| formula | space group | case | theory | remark | result |
|---|---|---|---|---|---|
| GaCCl | P-3m1 | - | rev-vdW-DF2 | - | a-axis length 3.317 angstrom; lattice parameter c 9.753 angstrom |
| LaSi2TaO8 | I-4m2 | neutral Si vacancy (site 1 of 2), 36-atom cell, from the pure elements | PBEsol | doubtful | energy of formation 9.6 eV |
| Ni | Fm-3m | (111) surface, 16.3 Å film | LDA | - | net spin moment 0.6 μB/atom |
| monoclinic AlGaO3 | C2/m | - | PBE | doubtful: it includes the strain energy of another functional's geometry | E_f -2.3 eV/atom |
| CsCl-type TaMo | - | hafnium incorporated on the tantalum sublattice (Hf_{Ta}), sublattice concentration 1/16 | PBEsol | - | substitution energy E_sub 0.5 eV |
| rhombohedral ordered Mg0.5Zn0.5Sn0.5Ge0.5O3 | R3 | - | PBEsol | - | mean electronic dielectric constant ε∞ 4.165; orientationally averaged refractive index in the long-wavelength limit 2.041; ne − no -0.084 |
| tetragonal Ta2Se | P4/nmm | neutral tantalum vacancy defect (Vac_{Ta}) (8-fold site), 24-atom simulation cell, Ta-rich chemical potentials | r²SCAN+D3(BJ) | - | energy of formation 1.0 eV |
| cubic LiBaH3 (lithium barium hydride) | Pm-3m | neutral hydrogen vacancy defect (Vac_{H}), 40-atom host supercell, chemical potentials taken from the elemental phases | PBEsol | - | energy of formation 1.3 eV |